Task: estimate the hybrid DFT (HSE06) result for Zn2LaSi2 (P4/mmm) (on the lattice of Mg2LaSi2).
Answer: density of states within about 0.2 eV of the Fermi level 0.232 states/eV per atom

Task: estimate the hybrid DFT (HSE06) result for Sc2SbSe (Pmmn).
Answer: density of states within about 0.2 eV of the Fermi level 0.370 states/eV per atom

Task: estimate the rMS-RPBEl result for GePoTe (P21/m) (remark: doubtful).
Answer: density of states within about 0.2 eV of the Fermi level 0.397 states/eV per atom

Task: estimate the r²SCAN+rVV10 result for Ta5W4Mo (P4/mmm).
Answer: density of states within about 0.2 eV of the Fermi level 0.685 states/eV per atom

Q: What does rev-vdW-DF2 give for Pb2Se3 (R-3c)?
A: The density of states within about 0.2 eV of the Fermi level is 0.956 states/eV per atom.

Task: estimate the TM result for NbNi7 (Fm-3m).
Answer: density of states within about 0.2 eV of the Fermi level 1.055 states/eV per atom, spin polarisation near the Fermi level -53.75 % and largest spin moment on one atom 0.846 μB

Task: estimate the LAK result for ScRhPtSn (I-4m2) (remark: doubtful: the average over energy may be far from the value at the Fermi level itself, and can even change the other way).
Answer: density of states within about 0.2 eV of the Fermi level 0.304 states/eV per atom

Q: What does DFT (PBEsol) give for Fe4Pt5Ni (P4/mmm)?
A: The density of states within about 0.2 eV of the Fermi level is 0.887 states/eV per atom, the spin polarisation near the Fermi level is -29.86 % and the largest spin moment on one atom is 2.850 μB.

Q: What does DFT (LDA) give for VMnAl2 (P4/mmm)?
A: The density of states within about 0.2 eV of the Fermi level is 0.661 states/eV per atom, the spin polarisation near the Fermi level is -19.05 % and the largest spin moment on one atom is 1.929 μB.

Task: estimate the PBEsol+SOC result for Fe4CoSn2 (R-3m).
Answer: density of states within about 0.2 eV of the Fermi level 0.635 states/eV per atom, largest spin moment on one atom 2.578 μB and largest orbital moment on one atom, in size 0.066 μB

Task: estimate the LDA (VWN)+SOC result for Sc3Co2Zn (P4/mmm) (remark: not the ground state; doubtful).
Answer: density of states within about 0.2 eV of the Fermi level 0.656 states/eV per atom

Task: estimate the r²SCAN+D3(BJ)-ATM result for ordered Sc2Cd0.5Zn0.5Cu (R-3m).
Answer: density of states within about 0.2 eV of the Fermi level 0.707 states/eV per atom

Q: What does DFT (PBEsol) give for Nb4Ta3Mo2 (P-3m1) (at 8 GPa) (remark: doubtful)?
A: The density of states within about 0.2 eV of the Fermi level is 0.934 states/eV per atom.

Q: What does hybrid DFT (HSE06) give for Pd2AuAgSn4 (P-3m1) (+0.5% uniaxial strain along [0001])?
A: The density of states within about 0.2 eV of the Fermi level is 0.293 states/eV per atom.

Q: What does SCAN give for NbRu2Zn (Fm-3m) (on the lattice of WRu2Zn)?
A: The density of states within about 0.2 eV of the Fermi level is 0.782 states/eV per atom and the mean Fermi velocity is 3.850 10⁵ m/s.

Q: What does DFT (PBEsol) give for hexagonal ZrO (+1% biaxial strain in the (0001) plane)?
A: The density of states within about 0.2 eV of the Fermi level is 0.065 states/eV per atom, the energy relative to the unstrained cell is 2.592 meV/atom and the mean in-plane stress, positive in tension is 3.283 GPa.

Task: estimate the DFT (PBEsol) result for Rb3RhO4 (I4/mmm) (on the lattice of Cs3RhO4).
Answer: density of states within about 0.2 eV of the Fermi level 0.615 states/eV per atom, spin polarisation near the Fermi level 98.61 % and largest spin moment on one atom 0.724 μB

Q: What does r²SCAN+SOC give for Sc2TaC2 (C2/c) (-3% biaxial strain in the (001) plane)?
A: The density of states within about 0.2 eV of the Fermi level is 0.328 states/eV per atom, the energy relative to the unstrained cell is 29.45 meV/atom and the mean in-plane stress, positive in tension is -11.41 GPa.

Task: estimate the DFT (LDA) result for Ag6CdGa (P4/mmm).
Answer: density of states within about 0.2 eV of the Fermi level 0.300 states/eV per atom

Task: estimate the vdW-DF-C09 result for CoIr3 (Pm-3m) (+2.4% biaxial strain in the (001) plane).
Answer: density of states within about 0.2 eV of the Fermi level 1.482 states/eV per atom, mean Fermi velocity 3.897 10⁵ m/s, energy relative to the unstrained cell 25.39 meV/atom and mean in-plane stress, positive in tension 11.43 GPa

Q: What does DFT (LDA) give for AlB2-type MgB2?
A: The density of states within about 0.2 eV of the Fermi level is 0.233 states/eV per atom and the mean Fermi velocity is 8.420 10⁵ m/s.

Task: estimate the WC result for PdIn (P6/mmm).
Answer: density of states within about 0.2 eV of the Fermi level 0.421 states/eV per atom

Q: What does TM give for Sc4P3S (Cmmm) (-0.8% biaxial strain in the (100) plane)?
A: The density of states within about 0.2 eV of the Fermi level is 0.213 states/eV per atom.

Q: What does rev-vdW-DF2 give for HfPt2Se6 (C2/m) (on the lattice of TiPt2Se6)?
A: The density of states within about 0.2 eV of the Fermi level is 0.163 states/eV per atom.

Q: What does DFT (PBEsol) give for W6PtRh (P4/mmm)?
A: The density of states within about 0.2 eV of the Fermi level is 0.882 states/eV per atom.

Q: What does MS1 give for TiCoCu4 (F-43m) (on the lattice of ZrCoCu4)?
A: The density of states within about 0.2 eV of the Fermi level is 0.663 states/eV per atom, the spin polarisation near the Fermi level is -15.00 % and the largest spin moment on one atom is 1.840 μB.

Task: estimate the HSE12 result for CaCoNiSi2 (P42/mmc).
Answer: density of states within about 0.2 eV of the Fermi level 0.384 states/eV per atom

Q: What does vdW-DF2 give for HfCoGa2 (Cmcm)?
A: The density of states within about 0.2 eV of the Fermi level is 0.520 states/eV per atom.

Q: What does DFT (LDA) give for GaAl4NAs4 (Imm2)?
A: The density of states within about 0.2 eV of the Fermi level is 0.017 states/eV per atom.

Q: What does MS-PBEl give for AgCu3Sn3 (I4mm)?
A: The density of states within about 0.2 eV of the Fermi level is 0.375 states/eV per atom.

Q: What does hybrid DFT (HSE06) give for YScAu2Ge2 (P3m1) (remark: doubtful: the average over energy may be far from the value at the Fermi level itself, and can even change the other way)?
A: The density of states within about 0.2 eV of the Fermi level is 0.208 states/eV per atom.

Q: What does optB86b-vdW give for orthorhombic Ti3Sn (at 8 GPa)?
A: The density of states within about 0.2 eV of the Fermi level is 0.895 states/eV per atom.